{"formula": "clean TiN (100) facet", "case": "reaction Mo(PhEt)2 → C16H19Mo* + H* (by C-H scission, on the surface's metal atoms; Mo(PhEt)2 = bis(ethylbenzene)molybdenum) at a full inhibitor layer of acetylacetone (enol) (bound by Hacac → C5H7O2* + ½ H2; 3.4 per nm²), less one molecule per cell,, cell footprint 1.78 nm²", "xc": "optB88-vdW//r²SCAN+rVV10", "remark": "not checked against measurements; a product has no bond to the surface, and might desorb; its electronic state is in doubt", "reaction energy to the adsorbed products, relative to the separated reactants [eV]": 0.63}
{"formula": "the reaction AlF* → Al* + F* on Mo(111)", "xc": "rev-vdW-DF2", "remark": "this method puts whole depositions too far uphill", "reaction energy with each species adsorbed separately [eV]": 0.18}
{"formula": "SiFI* dissociation to SiF* + I* over the Ru/Si-terminated CsCl-type RuSi(110) slab", "xc": "r²SCAN+rVV10//rev-vdW-DF2", "remark": "not checked against measurements", "reaction energy with each species adsorbed separately [eV]": -0.39}
{"formula": "MoO2I2* → MoO2I* + I* on the Si-terminated (10-11) surface of hexagonal MoSi2", "xc": "r²SCAN+rVV10//rev-vdW-DF2", "remark": "this method puts whole depositions too far uphill; the surface itself rearranges", "reaction energy with each species adsorbed separately [eV]": -0.60}
{"formula": "*CCF3 → *CCF2 + *F over Ir(111)", "xc": "rev-vdW-DF2", "remark": "not checked against measurements", "reaction energy with each species adsorbed separately [eV]": 0.48}
{"formula": "amorphous HfO2 with 6.7 OH per nm²", "case": "reaction O-H* + MoO2Cl2 → O-MoO2Cl* + HCl, 1.19 nm² cell", "xc": "HSE06-D3(BJ)//r²SCAN+rVV10", "remark": "not checked against measurements; one patch of a glass that a learned potential made", "reaction energy to the adsorbed products, relative to the separated reactants [eV]": -1.25, "overall reaction energy, separated reactants to separated products [eV]": -0.88, "E_des of the gaseous product [eV]": 0.37}
{"formula": "reaction SiH3I* → SiH2I* + H* on Si-terminated ZrSi2(021) (axes c < a < b)", "xc": "rev-vdW-DF2", "remark": "not checked against measurements", "reaction energy with each species adsorbed separately [eV]": -1.26}
{"formula": "amorphous Ta2O5 with 4.7×10¹⁴ OH/cm²", "case": "reaction [C4H9S]* + Ru(tmm)(CO)3 → [C4H9S]Ru(tmm)(CO)2* + CO (Ru(tmm)(CO)3 = tricarbonyl(trimethylenemethane)ruthenium) at a full inhibitor layer of butanethiol (bound by BuSH + OH* → C4H9S* + H2O; 3.1 per nm²), less one molecule per cell,, cell footprint 1.27 nm²", "xc": "rev-vdW-DF2//r²SCAN+rVV10", "remark": "not checked against measurements; one patch of a glass that a learned potential made; the slab has a lower form", "reaction energy to the adsorbed products, relative to the separated reactants [eV]": 0.74, "overall reaction energy, separated reactants to separated products [eV]": 0.86}
{"formula": "Nb(110) with 3.3 Br/nm² on the terrace", "case": "etch step *NbBr3 + *Br → NbBr4(g) (the Nb is an adatom, and takes Br from the terrace), simulation cell with a 1.23 nm² cross-section parallel to the surface", "xc": "RPBE//r²SCAN+rVV10", "remark": "not checked against measurements", "reaction energy to the most stable adsorbed product state found [eV]": 0.08}
{"formula": "the reaction OH* → H* + O* on Al/Ir-terminated IrAl(110)", "xc": "RPBE//rev-vdW-DF2", "remark": "not checked against measurements", "reaction energy with each species adsorbed separately [eV]": -0.36}
{"formula": "clean W(110) surface", "case": "reaction MoCl5 → MoCl4* + Cl* at a full inhibitor layer of trichloro(propyl)silane (bound by Si(nPr)Cl3 → SiC3H7* + 3 Cl*; 1.3 per nm²), cell footprint 1.48 nm²", "xc": "r²SCAN+rVV10", "remark": "not checked against measurements; other bonds change too; the inhibitors move aside, over an unknown barrier", "reaction energy to the adsorbed products, relative to the separated reactants [eV]": -5.68}
{"formula": "the reaction CH2N* → HCN* + H* on Si-terminated Mo3Si(110)", "xc": "RPBE//rev-vdW-DF2", "remark": "not checked against measurements", "reaction energy with each species adsorbed separately [eV]": 0.82}